First-principles data

Calculations on the O atom (of those within 4 Å) whose 1s level changes most at an O vacancy (charge +2) in reduced-density amorphous InGaZnO4 (ρ = 5.53 g cm⁻³) with LAK ΔSCF on r2SCAN geometries (remark: not checked against measurements; a learned potential made the glass; without the cell's charged background, about 0.2 eV higher per unit of positive charge; some sites include a lasting rearrangement of the glass) yield a ΔEB(O 1s) relative to the O average in the defect-free film (mean of 32 sites) of 0.46 eV, an Eb(O 1s, lowest of 32 sites) − Eb(O 1s, defect-free film mean) of -0.92 eV, an O 1s core-level binding energy shift relative to the O average in the defect-free film (maximum over 32 sites) of 1.55 eV, a chemical shift of the O 1s binding energy with respect to its average in the defect-free film, averaged over the 5 O atoms bound to 2 In and 1 Ga of 0.14 eV, a mean O 1s core-level binding-energy shift over the 3 sites bonded to 2 In, 1 Ga and 1 Zn (relative to the O mean in the defect-free film) of 0.68 eV and a mean O 1s core-level binding-energy shift over the 4 sites bonded to 1 In, 1 Ga and 1 Zn (relative to the O mean in the defect-free film) of 0.31 eV.
With r2SCAN ΔSCF on HSE06 geometries, we obtain for an O atom (bonded to 4 Zn at 1.94 to 2.03 Å; 1.8 Å into the amorphous InGaZn4O7 from the interface) in a stack of a-Al2O3 on a-InGaZn4O7 (remark: atoms' shifts narrowly missed their lab check; one small model of the interface) an O 1s core-level shift with respect to the mean binding energy in the a-InGaZn4O7 interior of 1.01 eV.